Within HSE12s, orthorhombic VRuIr2O8 [Immm, orthorhombic] (remark: doubtful) is found to have a calculated VBM–CBM gap of 0.00 eV. When LiTaO3 (R3c) is measured, the band gap is 4.6 eV. LiTaO3 [P-1] was studied in r2SCAN+D3(BJ), where its calculated VBM–CBM gap equals 4.79 eV.